{"compound": "MnCo2Al", "space_group": "P4/mmm", "system": "Si substituting for Al, 1 in 8", "method": "GGA-PBEsol", "substitution energy [eV]": -0.57}
{"compound": "AgZnGaS3", "space_group": "Cm, #8", "system": "(010) slab, 5.7 Å film", "method": "HSE", "surface formation energy [J m⁻²]": 0.40}
{"compound": "Fe5CoPd2Ni2", "space_group": "P4/mmm, #123", "system": "Mn incorporated on the Fe sublattice (next to 4 Co, 4 Fe and 4 Ni), 20% Mn", "method": "AM05", "electronic DOS in a window of about ±0.4 eV centered on the Fermi energy [states/eV per atom]": 0.966, "spin polarisation of the electronic states near the Fermi level [%]": -39.53, "net spin magnetization integrated over the cell [μ_B]": 18.07, "largest local magnetic moment (spin contribution) [μ_B]": 3.093}
{"compound": "BaSrPd2Ga2", "space_group": "P-3m1", "method": "GGA-PBEsol", "electronic DOS in a window of about ±0.4 eV centered on the Fermi energy [states/eV per atom]": 0.701}